a-In-Ga-O (cation ratio In:Ga = 1:5), O atom (bonded to 2 In and 1 Ga; 2.78 Å from the defect) at an O vacancy holding one H (charge +1; as H on metal; the missing O was bonded to 1 In and 2 Ga; nearest metals Ga at 1.9 Å, Ga at 2.1 Å, In at 2.2 Å, Ga at 3.6 Å and Ga at 3.6 Å)
functional: DFT-r2SCAN
remark: not checked against measurements; a learned potential made the glass; without the cell's charged background, about 0.2 eV higher per unit of positive charge; with the core hole its sign may differ
initial-state chemical shift of the O 1s binding energy from its mean in the defect-free film: -0.51 eV
initial-state O 1s core-level binding energy shift relative to the same atom in the defect-free structure: 0.39 eV

In-Ga-Zn oxide (amorphous, 5:1:3 metal atomic ratio), O atom (bonded to 1 In, 2 Ga and 1 Zn; to 1 In and 2 Ga without the defect; 3.63 Å from the defect) at an O vacancy holding one H (charge -1; as H on metal; the missing O was bonded to 2 In and 2 Zn; nearest metals In at 1.6 Å, In at 2.0 Å, Zn at 2.1 Å, Zn at 3.2 Å and Zn at 3.5 Å)
functional: HSE06 on r²SCAN geometries
remark: such values missed their lab check; a learned potential made the glass; metals trap two of the electrons, and in HSE06 such forms are almost never as stable as charge +1; the sign means little, as η is near 1
¹⁷O quadrupolar coupling constant C_Q: -3.66 MHz

amorphous In-Ga oxide (In:Ga = 1:1), O atom (bonded to 1 In and 2 Ga; 3.24 Å from the defect) at an O vacancy (charge +2; the missing O was bonded to 1 In and 2 Ga; nearest metals Ga at 2.2 Å, Ga at 2.3 Å, In at 2.5 Å, Ga at 2.8 Å and Ga at 3.6 Å)
functional: DFT-r2SCAN
remark: such values missed their lab check; a learned potential made the glass
¹⁷O quadrupolar coupling constant C_Q: 4.97 MHz
EFG asymmetry parameter η: 0.13

F-terminated α-Al2O3(0001) (10.2 F/nm²), reaction AlBr2* + F* + SiBr4(g) → AlBr3* + SiFBr3(g) at a top Al atom (originally bonded to 3 F and 3 O), rebuilt surface geometry, in-plane cell area 1.37 nm²
functional: HSE06-D3(BJ)//r²SCAN+rVV10
remark: not checked against measurements; a state may be metastable; the surface has many rebuilt forms, and lower ones may exist
reaction energy ΔE for taking up the ligand: 0.04 eV

wurtzite AlN (space group P63mc), C on N's site next to Ti on Al's site, charge 0
functional: DFT-r2SCAN
q_Bader(N) averaged over 3 atoms 2.4 Å from the defect center: -2.18 e
q_Bader(Al) averaged over 3 atoms 2.4 Å from the defect center: 2.37 e
q_Bader(Al) averaged over 3 atoms 3.9 Å from the defect center: 2.40 e
q_Bader(N) averaged over 3 atoms 3.9 Å from the defect center: -2.40 e
net Bader charge of one nitrogen atom located 4.0 Å from the centre of the defect: -2.40 e
net Bader charge of one aluminum atom located 4.0 Å from the centre of the defect: 2.40 e

α-cristobalite SiO2(101) with 4.9 Cl per nm², one impact of a neutral 25 eV Ar atom, incident along the normal, aimed at a point 0.1 Å from the highest Si atom, on a line that passes 0.79 Å from Cl 1.9 Å above the top and 0.10 Å from Si at the top, slab at 0 K
functional: r²SCAN+rVV10 on r²SCAN geometries
remark: not checked against measurements; one trajectory, not a mean
net energy change of the relaxed slab plus any departed species at rest, relative to the pristine slab and the free projectile: 4.49 eV

AlRh (space group Pm-3m), neutral Al vacancy defect
functional: DFT-r2SCAN
remark: not checked against measurements
E_form vs. elemental bulk Al: 2.13 eV

a Si dangling bond (backed by three N) with added H near the interface of Si3N4 on GaN(1-100), 5.0 Å into the amorphous Si3N4 from interface 2
functional: HISS
remark: one site in one model; a lower structure may be missing; not checked against measurements
energy gain on capture of a neutral H atom from vacuum (Fermi level at the GaN conduction-band minimum, positive if exothermic): 3.64 eV

aqueous cleavage of the Si-Sb bond of Si(OH)3-SbH2 (a cluster model of antimony-doped silicon) by F⁻, associative attack at 1 molar etchant, with 3 more water molecules included explicitly
functional: r²SCAN-D4/SMD//B3LYP-D4
remark: this method missed its lab check
Gibbs energy of activation at 25 °C taken as the largest increase from the reactants or any preceding minimum: 34.4 kJ mol⁻¹
log₁₀(k_TST/s⁻¹) per bond (25 °C, [etchant] = 1 M): 6.8

amorphous In-Ga-Zn oxide (In:Ga:Zn = 3:1:1), O atom (neighbours Ga at 1.89 Å (which has 4 O), Ga at 1.89 Å (4 O), In at 2.21 Å (5 O); 2.49 Å from the defect) at interstitial H (charge -1; as H on metal; nearest metals In at 1.7 Å, Ga at 2.4 Å, Ga at 2.9 Å, In at 2.9 Å and In at 3.2 Å)
functional: LAK ΔSCF on r²SCAN geometries
remark: not checked against measurements; a learned potential made the glass; usually not the lowest form at this charge; without the cell's charged background, about 0.2 eV higher per unit of positive charge
O 1s chemical shift in binding energy, referenced to the average of all O sites in the defect-free film: 0.25 eV

Si(100)-2×1 surface saturated with H–Si–Si–OH dimers, all oriented the same way within a row, C atom (in C5H2F6O2; bonded to 3 F and C; one of 2 alike) of reacted hexafluoroacetylacetone (enol) (inserted into a surface Si-Si bond), adsorbed at a surface density of 0.85 × 10¹⁴ per cm²
functional: HSE06 ΔSCF on r²SCAN+rVV10 geometries
remark: not checked against measurements; the surface is metastable, as it has a lower form; other products may be lower; less sure, as electrons probably drifted into a level that the hole pulls down
C 1s binding energy shift referenced to gas-phase 1,1,1,5,5,5-hexafluoro-2,4-pentanedione (C bonded to 3 F and C), mean over 2 such atoms: -2.61 eV

reaction Al(CH3CH(CH2)CH3)(Cp)* → Al(Cp)* + CH3CH(CH2)CH3* on Al/Cu-terminated θ-CuAl2(101)
functional: RPBE//rev-vdW-DF2
remark: this method puts whole depositions too far uphill
energy change of the surface reaction, each species adsorbed on its own: -0.56 eV

gaseous MoCp(OH), name: (cyclopentadienyl)(hydroxo)molybdenum
functional: binary-encounter-Bethe (BEB) theory on G0W0 levels//ωB97X-D3(BJ)
remark: not checked against measurements
total ionisation cross section σ_ion for 50 eV electrons: 20.7 Å²
total ionisation cross section σ_ion for 70 eV electrons: 21.5 Å²
total ionisation cross section σ_ion for 100 eV electrons: 20.8 Å²
total ionisation cross section σ_ion for 200 eV electrons: 16.4 Å²
total ionisation cross section σ_ion for 500 eV electrons: 9.60 Å²
total ionisation cross section σ_ion for 1000 eV electrons: 5.81 Å²

pristine InP(110), Cl atom (in Cl3Si; bonded to Si; Cl-Si 2.03 Å; one of 4 alike) of the adsorbed product of the step Si2Cl6 → SiCl3* + SiCl3* (SiCl3 = trichlorosilyl), adsorbed at a surface density of 0.68 × 10¹⁴ per cm²
functional: HSE06 ΔSCF on r²SCAN+rVV10 geometries
remark: its lab check passed, but had no case like this; the product may have lower forms
Cl 2p3/2 BE (vs. E_vac of the adsorbate-free surface, one-point calibration to experiment): 205.06 eV

amorphous In2O3, In atom (bonded to 5 O; 3.53 Å from the defect) at an O vacancy holding two H (charge 0; as two H on metals; the missing O was bonded to 4 In; nearest metals In at 2.0 Å, In at 2.2 Å, In at 2.3 Å, In at 2.4 Å and In at 3.3 Å)
functional: DFT-r2SCAN
remark: not checked against measurements; a learned potential made the glass; with the core hole its sign may differ
initial-state chemical shift of the In 1s binding energy from its mean in the defect-free film: -0.03 eV
initial-state In 1s core-level binding energy shift relative to the same atom in the defect-free structure: 0.03 eV

4H-CSi, H–Ti complex (H_i–Ti_Si), 4H polytype, charge 0, spin 1/2, on the quasi-cubic site of Si, about Cs symmetry, nucleus: Si with 4 C at 1.83 to 1.90 Å, 3.16 Å from the atom with the most spin, mean of 2 alike
functional: r²SCAN on HSE06 geometries
remark: this charge is never the stable one; the isotropic part lacks core polarization
A_iso(²⁹Si): -12.7 MHz
²⁹Si anisotropic hyperfine parameter b (with A∥ = a + 2b): -0.84 MHz